Simulation summary

| compound | space group | system | method | remark | formation energy with Fermi level in mid gap [eV] |
|---|---|---|---|---|---|
| HgZnTe2 | P-4m2 | Nd on Hg's site, in the growth that favours it most | r2SCAN+rVV10 with HSE06 band edges | - | 1.65 |
| Hg2MgS3 | #44 | aluminum substitutional on magnesium, in the growth that favours it most | r2SCAN+rVV10 with HSE06 band edges | - | -0.54 |
| Cu3VTe3S | R3m | Cr on Cu's site, in the growth that favours it most | r2SCAN with HSE06 band edges | - | 1.42 |
| O6Sc2Te | #136 | tellurium vacancy, in the growth that favours it most | r2SCAN with HSE06 band edges | - | 9.78 |
| Ba4O10Sn3 | #139 | oxygen vacancy, site 4e at 0 0 0.07, in the growth that favours it most | r2SCAN with HSE06 band edges | - | -0.71 |
| C6H4Ag2N8 | #33 | carbon vacancy, site 4a at 0.15 0.97 0.15, in equilibrium with the phases into which the crystal would decompose | r2SCAN+rVV10 with HSE06 band edges | - | 0.69 |
| S3Sb4Se3 | #26 | nitrogen substitutional on selenium, site 2a at 0 0.05 0.69, in the growth that favours it most | r2SCAN+rVV10 with HSE06 band edges | further charges may be stable | 2.28 |
| paracelsian-type Ga2O8Si2Sr | - | hydrogen at an interstitial site, in the growth that favours it most | r2SCAN with HSE06 band edges | - | 0.79 |
| CuInHfS4 | Imma | interstitial H, in the growth that favours it most | r2SCAN with HSE06 band edges | - | 1.15 |
| Ba2Bi2O7 | #74 | bismuth vacancy, site 4d at 0.25 0.25 0.75, in equilibrium with the phases into which the crystal would decompose | r2SCAN with HSE06 band edges | further charges may be stable | 2.03 |
| AgIn2PSe2 | I-4m2 | Se on P's site, in the growth that favours it most | r2SCAN+rVV10 with HSE06 band edges | - | -0.01 |
| In4O9Sc2 | #165 | hydrogen at an interstitial site, in the growth that favours it most | r2SCAN with HSE06 band edges | further charges may be stable | 0.19 |
| Al2AsP | #115 | interstitial phosphorus, in the growth that favours it most | r2SCAN with HSE06 band edges | - | 3.41 |
| Al2MgO6Ti | #146 | fluorine substitutional on oxygen, site 9b at 0.06 0.7 0.28, in the growth that favours it most | r2SCAN with HSE06 band edges | further charges may be stable | -0.55 |
| Ag5KS3 | #190 | cadmium substitutional on silver, site 6h at 0.36 0.36 0.25, in the growth that favours it most | r2SCAN with HSE06 band edges | - | 0.44 |
| AlCdSbTe | #160 | nitrogen substitutional on tellurium, in the growth that favours it most | r2SCAN+rVV10 with HSE06 band edges | - | 3.15 |